PBEsol+DMFT at 600 K, paramagnetic gives copper thiochromite (CuCr2S4) in Fd-3m (double counting: following, bands: pbesol, kelvin: 600) an Eg (DMFT, paramagnetic) of 0.0 eV, a max. long-lived local moment mz (DMFT, PM phase) of 2.96 Bohr magnetons and a largest single-axis instantaneous local moment from dynamical mean-field theory of 3.22 Bohr magnetons. When CuCr2S4 (spinel, Fd-3m) is measured, the band gap is 0 eV (metallic, no gap).